{"formula": "Gd3IrGa2AlGe2", "sg": "Amm2", "case": "193Ir Mössbauer effect", "xc": "DFT-r2SCAN", "Ir quadrupole splitting [mm/s]": -1.19, "V_zz at the Ir nucleus [×10²¹ V/m²]": -7.72, "EFG asymmetry parameter η at the Ir site": 0.00}
{"formula": "Sr2PtAu", "sg": "P4/mmm", "case": "197Au Mössbauer effect", "xc": "DFT-r2SCAN", "Au quadrupole splitting [mm/s]": 0.30, "V_zz at the Au nucleus [×10²¹ V/m²]": 2.81, "EFG asymmetry parameter η at the Au site": 0.00}
{"formula": "BaMg2AuIn", "sg": "I4mm", "case": "197Au Mössbauer effect", "xc": "DFT-r2SCAN", "Au quadrupole splitting [mm/s]": -1.08, "V_zz at the Au nucleus [×10²¹ V/m²]": -10.2, "EFG asymmetry parameter η at the Au site": 0.00}
{"formula": "AgAuIn2Se4", "sg": "I-42m", "case": "197Au Mössbauer effect", "xc": "r2SCAN+rVV10", "Au quadrupole splitting [mm/s]": -0.65, "V_zz at the Au nucleus [×10²¹ V/m²]": -6.14, "EFG asymmetry parameter η at the Au site": 0.00}